DFT results

Q: What does DFT (r2SCAN) give for InAl3Ga3P4Sb3 (Cm) (+3% biaxial strain in the (001) plane)?
A: The total energy per atom referenced to zero strain is 16.72 meV atom⁻¹ and the average in-plane stress (σxx + σyy)/2 (tensile > 0) is 3.521 GPa.

Q: What does DFT (PBEsol) give for B4N3As (P3m1) (+2.4% biaxial strain in the (0001) plane)?
A: The V/N is 7.7 A^3/atom.

Task: estimate the DFT (r2SCAN) result for Ti2AuAgAl2 (P-6m2).
Answer: near-Fermi-level density of states (DOS, window half-width ≈ 0.2 eV) 0.877 states/eV per atom, directionally averaged bare plasma frequency 3.799 eV, ħω_p,ab 2.542 eV, free-carrier plasma energy in the c direction 5.510 eV, directionally averaged resistivity–mean free path product 11.24 10⁻¹⁶ Ω m² and in-plane ρλ product 25.16 10⁻¹⁶ Ω m²

Task: estimate the rVV10 result for TaS2 (R-3m) (-0.8% biaxial strain in the (0001) plane).
Answer: near-Fermi-level density of states (DOS, window half-width ≈ 0.2 eV) 0.519 states/eV per atom, Fermi-surface average of vF 5.078 10⁵ m/s, total energy per atom referenced to zero strain 1.445 meV atom⁻¹ and average in-plane stress (σxx + σyy)/2 (tensile > 0) -1.498 GPa

Task: estimate the DFT (PBEsol) result for Hg2Zn2Se3Te (Pm).
Answer: bulk modulus K 53 GPa

Q: What does GFN1-xTB (tight binding) give for SnGeSi6 (Pmm2) (at 1 GPa)?
A: The V/N is 23.0 A^3/atom.

Q: What does DFT (PBEsol) give for Ba2Ag5LaSe5S (Cm) (+1% biaxial strain in the (010) plane) (remark: doubtful)?
A: The mean electronic dielectric constant ε∞ is 8.452 and the n_avg (long-wavelength limit, mean over directions) is 2.907.

Q: What does mBEEF give for Sr4BaS5 (I4/mmm)?
A: The E_form is -2.41 eV per atom.